Simulation summary

At the DFT (PBEsol) level, HfTi2MoO8 (hafnium titanium molybdenum oxide) (Cmmm) shows an energy of formation of -2.9 eV/atom.

At the PBEsol0 level, BiSb3SeTe5 (R3m) (uniaxial [1-100] strain of +3%) (remark: doubtful: the step to a band edge, which was taken from another method's bands, may not hold here) shows a calculated band gap of 0.5 eV.